Simulation summary

At the DFT-r2SCAN level, Ni₂Pt₃ (P4/m) shows an increase in the magnetic moments when the cell volume grows by 1% of 1.14 %. According to DFT-r2SCAN, C₂HfZr₃ (P3̄m1) has an increase in the magnetic moments when the cell volume grows by 1% of -1.99 %. According to DFT-r2SCAN, Ni5Pt7 (P4/mmm) has an increase in the magnetic moments when the cell volume grows by 1% of 1.25 %.